First-principles data

r2SCAN meta-GGA run on Pd4Cu2Ag (space group R-3m) finished: energy of formation = -0.05 eV per atom
r2SCAN meta-GGA run on V5Fe4Zn (space group P4/mmm) finished: energy of formation = -0.04 eV per atom
r2SCAN meta-GGA run on tetragonal YNiPdGe2 (space group I-4m2) finished: energy of formation = -0.74 eV per atom
r2SCAN+U run on monoclinic BaCuFeF7 (space group C2) finished: energy of formation = -2.92 eV per atom
r2SCAN+rVV10 run on monoclinic Rb2AgICl4 (space group C2/c) finished: energy of formation = -1.30 eV per atom
r2SCAN+rVV10 run on GaGeS3 (space group C2/m) finished: energy of formation = -0.48 eV per atom
r2SCAN+rVV10 run on C10H16BrCuN4Se2 (space group C2/c) finished: energy of formation = -0.09 eV per atom
r2SCAN meta-GGA run on NdPuN2I (space group P21/m) finished: energy of formation = -1.62 eV per atom
r2SCAN meta-GGA run on tetragonal ErZrSb (space group I4/mmm) finished: energy of formation = -0.91 eV per atom
r2SCAN+rVV10 run on monoclinic C15H17NO5S2 (space group P21) finished: energy of formation = -0.27 eV per atom
r2SCAN meta-GGA run on monoclinic Zr2CoSn2 (space group C2/m) finished: energy of formation = -0.44 eV per atom
r2SCAN meta-GGA run on monoclinic Ti2CuSi2 (space group C2/m) finished: energy of formation = -0.63 eV per atom